{"formula": "HfZrO4", "sg": "Pc", "case": "C on O's site next to C on O's site, polar orthorhombic phase, Hf and Zr in alternate (001) planes, charge -1, spin 1/2, on the O site with 2 Hf and 2 Zr at a mean 2.19 Å and the O site with 2 Hf and 2 Zr at a mean 2.19 Å, about C1 symmetry, nucleus: Hf with 6 O at 2.04 to 2.42 Å and 1 C at 2.56 Å, 2.56 Å from the atom with the most spin", "xc": "r2SCAN on HSE06 geometries", "remark": "this charge is never the stable one", "spin-up minus spin-down electron count in the atom's Voronoi cell [electrons]": 0.055}
{"formula": "diamond cubic silicon", "case": "Au_Si-Se_Si associate, charge +2, spin 1/2, about Cs symmetry, nucleus: Si with 4 Si at 2.35 to 2.37 Å, 7.82 Å from the atom with the most spin, mean of 2 alike", "xc": "PBEsol on HSE06 geometries", "spin-up minus spin-down electron count in the atom's Voronoi cell [electrons]": 0.019}
{"formula": "monoclinic zirconium dioxide", "sg": "No. 14", "case": "La_Zr-Ta_Zr associate, charge +1, spin 1/2, about C1 symmetry, nucleus: Ta with 7 O at 1.90 to 2.33 Å, part of the defect, 2.12 Å from the atom with the most spin", "xc": "r2SCAN on HSE06 geometries", "remark": "a lower, rearranged state exists", "spin-up minus spin-down electron count in the atom's Voronoi cell [electrons]": -0.018}
{"formula": "3C-gallium(III) phosphide", "case": "V_P-H_i associate, charge +1, spin 1/2, about Cs symmetry, nucleus: Ga with 4 P at 2.36 to 2.38 Å, 3.87 Å from the atom with the most spin, mean of 2 alike", "xc": "DFT-HSE06", "remark": "this charge is never the stable one", "spin-up minus spin-down electron count in the atom's Voronoi cell [electrons]": 0.015, "PAW-sphere s spin population of the atom [electrons]": 0.005, "spin-up minus spin-down p occupation in the atom's PAW sphere [electrons]": 0.007, "d contribution to the site's PAW-sphere spin magnetisation [electrons]": 0.002}
{"formula": "4H-silicon carbide", "case": "B_C-Mg_Si associate, 4H polytype, charge -2, spin 1/2, on the quasi-cubic site of C and the quasi-cubic site of Si, about C3v symmetry, nucleus: Si with 4 C at 1.89 to 1.91 Å, 2.89 Å from the atom with the most spin", "xc": "PBEsol on HSE06 geometries", "spin-up minus spin-down electron count in the atom's Voronoi cell [electrons]": 0.007}
{"formula": "α-gallium(III) nitride", "case": "F_N-Fe_Ga associate, charge +1, spin 2, about Cs symmetry, nucleus: Fe with 3 N at 1.94 to 1.95 Å, part of the defect and with the most spin", "xc": "PBEsol on HSE06 geometries", "spin-up minus spin-down electron count in the atom's Voronoi cell [electrons]": 3.457}
{"formula": "B4 zinc(II) oxide", "case": "Ag_Zn-V_Zn associate, charge +1, spin 1, about C1 symmetry, nucleus: Ag with 4 O at 1.89 to 2.25 Å, part of the defect, 4.67 Å from the atom with the most spin", "xc": "DFT-HSE06", "remark": "the ground state is unsure", "spin-up minus spin-down electron count in the atom's Voronoi cell [electrons]": 0.006, "d contribution to the site's PAW-sphere spin magnetisation [electrons]": 0.010}
{"formula": "monoclinic HfO2", "sg": "P21/c", "case": "W on Hf's site next to Zr on Hf's site, charge +1, spin 1/2, about C1 symmetry, nucleus: W with 7 O at 1.91 to 2.21 Å, part of the defect and with the most spin", "xc": "DFT-HSE06", "spin-up minus spin-down electron count in the atom's Voronoi cell [electrons]": 0.764, "PAW-sphere s spin population of the atom [electrons]": 0.042, "spin-up minus spin-down p occupation in the atom's PAW sphere [electrons]": 0.003, "d contribution to the site's PAW-sphere spin magnetisation [electrons]": 0.743}
{"formula": "anatase (titania)", "case": "N_O-Y_Ti associate, charge -1, spin 1/2, about C2v symmetry, nucleus: Y with 5 O at 2.12 to 2.24 Å and 1 N at 2.34 Å, part of the defect, 2.34 Å from the atom with the most spin", "xc": "PBEsol on HSE06 geometries", "remark": "this charge is never the stable one", "spin-up minus spin-down electron count in the atom's Voronoi cell [electrons]": 0.009}
{"formula": "zinc blende GeSi", "case": "Cr_Si, an ordered alloy, charge 0, spin 1, about Td symmetry, nucleus: Si with 4 Ge at 2.39 to 2.40 Å, 3.92 Å from the atom with the most spin, mean of 12 alike", "xc": "DD-PBE0 on HSE06 geometries", "remark": "may be spin-contaminated", "spin-up minus spin-down electron count in the atom's Voronoi cell [electrons]": -0.013}
{"formula": "zinc blende indium(III) phosphide", "sg": "No. 216", "case": "Pt_In, charge +1, spin 1, about Cs symmetry, nucleus: P with 1 Pt at 2.35 Å and 3 In at 2.59 to 2.63 Å, 2.35 Å from the atom with the most spin, mean of 2 alike", "xc": "DFT-HSE06", "remark": "the ground state is unsure", "spin-up minus spin-down electron count in the atom's Voronoi cell [electrons]": 0.210, "PAW-sphere s spin population of the atom [electrons]": 0.009, "spin-up minus spin-down p occupation in the atom's PAW sphere [electrons]": 0.098, "d contribution to the site's PAW-sphere spin magnetisation [electrons]": 0.005}
{"formula": "wurtzite aluminum nitride", "sg": "No. 186", "case": "Mg_Al-Sc_Al associate, charge 0, spin 1/2, about Cs symmetry, nucleus: Sc with 4 N at 2.04 to 2.05 Å, part of the defect, 4.98 Å from the atom with the most spin", "xc": "r2SCAN on HSE06 geometries", "spin-up minus spin-down electron count in the atom's Voronoi cell [electrons]": 0.009}
{"formula": "beta-gallium(III) oxide", "sg": "No. 12", "case": "vanadium atom occupying a gallium lattice site, charge 0, spin 1, on the Ga site with 6 O at a mean 2.00 Å, about Cs symmetry, nucleus: V with 6 O at 1.95 to 2.09 Å, part of the defect and with the most spin", "xc": "DD-PBE0 on HSE06 geometries", "spin-up minus spin-down electron count in the atom's Voronoi cell [electrons]": 1.859}
{"formula": "diamond-cubic germanium", "sg": "No. 227", "case": "Bi_Ge-V_Ge associate, at the measured lattice, charge 0, spin 1/2, about Cs symmetry, nucleus: Ge with 4 Ge at 2.44 to 2.46 Å, 4.18 Å from the atom with the most spin, mean of 2 alike", "xc": "PBEsol on HSE06 geometries", "remark": "probably depends on the cell's size; sensitive to the k-mesh", "spin-up minus spin-down electron count in the atom's Voronoi cell [electrons]": 0.015}
{"formula": "cubic Y2O3", "sg": "Ia-3", "case": "Zr on Y's site next to a vacancy of Y, charge -1, spin 1/2, on the Y site with 6 O at a mean 2.28 Å and the Y site with 6 O at a mean 2.28 Å, about C1 symmetry, nucleus: Y with 6 O at 2.11 to 2.40 Å, 2.4 Å from the atom with the most spin", "xc": "r2SCAN on HSE06 geometries", "remark": "this charge is never the stable one", "spin-up minus spin-down electron count in the atom's Voronoi cell [electrons]": -0.007}
{"formula": "α-aluminum oxide", "case": "C_Al-Mg_Al associate, charge +1, spin 1/2, about C1 symmetry, nucleus: C with 3 O at 1.29 to 1.30 Å, part of the defect, 2.85 Å from the atom with the most spin", "xc": "r2SCAN on HSE06 geometries", "spin-up minus spin-down electron count in the atom's Voronoi cell [electrons]": 0.000}